Calculated properties

1. LaCoGe₃ (#107), (100)-oriented surface, 4.3 Å slab: r2SCAN meta-GGA density of states within about 0.2 eV of the Fermi level 0.917 states/eV per atom
2. ordered Sr₀.₅Ca₀.₅Si₂ (#164): DFT (PBEsol) density of states within about 0.2 eV of the Fermi level 0.209 states/eV per atom
3. TaRuRhGa (#119): r²SCAN+SOC density of states within about 0.2 eV of the Fermi level 0.271 states/eV per atom, mean Fermi velocity 6.450 10⁵ m/s
4. Co3Cu2 (R-3m), (10-11) surface, 4.3 Å film: r2SCAN meta-GGA density of states within about 0.2 eV of the Fermi level 0.669 states/eV per atom, spin polarisation near the Fermi level -58.68 %, largest spin moment on one atom 2.042 μB
5. IrPt₃Sb₈ (#148), (0001)-oriented surface, 7.5 Å slab: vdW-DF2 density of states within about 0.2 eV of the Fermi level 0.577 states/eV per atom
6. CoNi₄ (#87), (100)-oriented surface, 8.2 Å slab: r2SCAN meta-GGA density of states within about 0.2 eV of the Fermi level 1.085 states/eV per atom, spin polarisation near the Fermi level -74.36 %, largest spin moment on one atom 2.159 μB
7. CaRh₂GaGe (#129): vdW-DF density of states within about 0.2 eV of the Fermi level 0.403 states/eV per atom
8. V₂Mn₃CoSi₂ (#160): r2SCAN meta-GGA density of states within about 0.2 eV of the Fermi level 0.164 states/eV per atom
9. Nb₃N (#62), (100)-oriented surface, 11.0 Å slab: r2SCAN meta-GGA density of states within about 0.2 eV of the Fermi level 0.573 states/eV per atom
10. Sr₂Cu₂Zn (#71), (100)-oriented surface, 6.3 Å slab: DFT-LDA density of states within about 0.2 eV of the Fermi level 0.683 states/eV per atom
11. CaCuAs (#109): r²SCAN+D3(BJ)-ATM+SOC density of states within about 0.2 eV of the Fermi level 0.241 states/eV per atom
12. NiAu (#129), (001)-oriented surface, 6.9 Å slab: r²SCAN+rVV10 density of states within about 0.2 eV of the Fermi level 0.770 states/eV per atom, spin polarisation near the Fermi level -60.42 %, largest spin moment on one atom 0.820 μB, orbital moment of the most magnetic element 0.071 μB